First-principles data

Compound, Symmetry, System, Method, Remark, Result
Zr2TaSe6, R-3, -, vdW-DF2, "doubtful: the average over energy may be far from the value at the Fermi level itself, and can even change the other way", density of states within about 0.2 eV of the Fermi energy 0.553 states/eV per atom
rhombohedral Ba₂NF (101̄0), R3̄m, 8.0 Å slab, r²SCAN, -, surface energy σ 0.74 J/m2
monoclinic ScBi₃Se₆, P2₁/m, -, GGA-PBEsol, -, B_0 41 GPa
Co2Pd2Ni5, C2/m, -, r²SCAN, -, density of states within about 0.4 eV of the Fermi energy 0.972 states/eV per atom; spin polarization near the Fermi level -73.33 %; Hill shear modulus 79.42 GPa; VRH Young's modulus 210.8 GPa; maximum local spin moment 2.113 μ_B; Poisson's ratio (Voigt–Reuss–Hill average) 0.327
tetragonal Pb₂SSe (110), I4₁/amd, 6.4 Å slab, GGA-PBEsol, -, work function Φ 4.37 eV
Ti2W2AlC3, P63mc, -, GGA-PBEsol, -, C33 396.0 GPa; C44 180.4 GPa; Poisson's ratio (Voigt–Reuss–Hill average) 0.208
Ti5Te, Cmmm, "(100) surface, 4.0 Å film", HSE03, -, work function Φ 3.83 eV
orthorhombic BaZnCl₄, Pbcn, "neutral Cl vacancy (site 1 of 2), 24-site supercell, all Δμ = 0 relative to the elemental phases", PET-OMat-S (machine-learned potential), -, E_f 3.71 eV
monoclinic Rb₂NaMnO₄, P2₁/m, "S substituting for O (site 1 of 3), sublattice concentration 1/16", GGA-PBEsol, -, substitution energy 1.94 eV
tetragonal FeNiZn₂ (110), P4/mmm, 5.5 Å slab, r2SCAN+rVV10, -, surface energy σ 2.08 J/m2
La2Ti3MnB4, C222, -, GGA-PBEsol, -, avg. distance from Ti to its 4 NNs 2.265 angstrom
orthorhombic AuSn₄Sb₃ (110), Pmn2₁, 12.0 Å slab, HSE, -, calculated E_gap 0.45 eV